Calculated properties

| formula | space group | theory | result |
|---|---|---|---|
| CdZn3Se4 | No. 25 | r²SCAN | lowest zone-center optical phonon frequency (negative if imaginary) 46.75 1/cm; lattice thermal conductivity (κxx + κyy + κzz)/3 at 300 K 7.819 W m-1 K-1; directionally averaged lattice thermal conductivity at 300 K without isotope scattering 8.053 W m-1 K-1 |
| HfMo2O | No. 65 | r²SCAN | lowest zone-center optical phonon frequency (negative if imaginary) -110.8 1/cm |
| Sc2InAl2N5 | No. 160 | r²SCAN | lattice parameter along the a axis 3.084 Å; c 37.83 Å; crystal density 5.254 g/cm^3; mean NN distance 2.160 Å |
| CsAuMgTe2 | No. 67 | r²SCAN | me* 0.40 m_e |